Zr2TiInN (space group P4/mmm) by r2SCAN -> nearest neighbours (Ti–N) 2.04 Å, nearest neighbours (Zr–N) 2.29 Å, nearest neighbours (Zr–In) 3.07 Å
Tl₂Cr₃O₁₂ (space group No. 60) by r2SCAN -> nearest neighbours (Cr–O) 1.56 Å, nearest neighbours (Tl–O) 2.20 Å
Zn2Fe(PO4)2 (space group P-1) by r2SCAN+U -> nearest neighbours (P–O) 1.50 Å, nearest neighbours (Zn–O) 1.88 Å, nearest neighbours (Fe–O) 2.15 Å
KTl₂UTe₄ (space group No. 10) by r2SCAN+rVV10 -> nearest neighbours (U–Te) 3.00 Å, nearest neighbours (Tl–Te) 3.22 Å, nearest neighbours (K–Te) 3.39 Å